Calculated properties

| formula | space group | system | method | result |
|---|---|---|---|---|
| rhombohedral Hf2V3Cu | R-3m, No. 166 | - | HSEsol+SOC | density of states within about 0.2 eV of the Fermi level 0.821 states/eV per atom |
| hexagonal HfPtZn4 | P6/mmm, No. 191 | - | DFT (r2SCAN) | density of states within about 0.2 eV of the Fermi level 0.249 states/eV per atom; Drude plasma energy (mean over directions) 4.790 eV; Drude plasma energy (in the basal plane) 4.452 eV; Drude plasma energy (along c) 5.403 eV; resistivity times mean free path, ρλ (mean over directions) 16.53 10⁻¹⁶ Ω m²; resistivity times mean free path, ρλ (in the basal plane) 19.14 10⁻¹⁶ Ω m² |
| hexagonal Ti6AgSn2 | P-62m, No. 189 | - | hybrid DFT (HSE06) | density of states within about 0.2 eV of the Fermi level 0.678 states/eV per atom |
| YPd2Sn | Fm-3m | at 10 GPa | SOGGA | density of states within about 0.2 eV of the Fermi level 0.492 states/eV per atom; mean Fermi velocity 4.945 10⁵ m/s |
| cubic W3Ta | Pm-3n, No. 223 | - | OFR2 | density of states within about 0.2 eV of the Fermi level 0.723 states/eV per atom |
| rhombohedral Hf2V3Co | R-3m, No. 166 | - | WC | density of states within about 0.2 eV of the Fermi level 0.820 states/eV per atom |
| tetragonal YZrSn | P4/nmm, No. 129 | - | optB88-vdW | density of states within about 0.2 eV of the Fermi level 0.807 states/eV per atom |
| orthorhombic W2TaNbC4 | Pmmm, No. 47 | keeping the Ti2TaNbC4 lattice | r2SCAN+SOC | density of states within about 0.2 eV of the Fermi level 0.400 states/eV per atom |
| Hf3Co2Cu | P4/mmm | - | optB86b-vdW | density of states within about 0.2 eV of the Fermi level 0.859 states/eV per atom |
| orthorhombic Ir2In2B | Immm, No. 71 | under an applied pressure of 1.5 GPa | HSE12 | density of states within about 0.2 eV of the Fermi level 0.252 states/eV per atom |
| rhombohedral Ag4SrSb2 | R-3m, No. 166 | - | hybrid DFT (HSE06) | density of states within about 0.2 eV of the Fermi level 0.097 states/eV per atom |
| tetragonal Mg5PdAl | P4/mmm, No. 123 | keeping the Mg5PdIn lattice | DFT (r2SCAN) | density of states within about 0.2 eV of the Fermi level 0.324 states/eV per atom |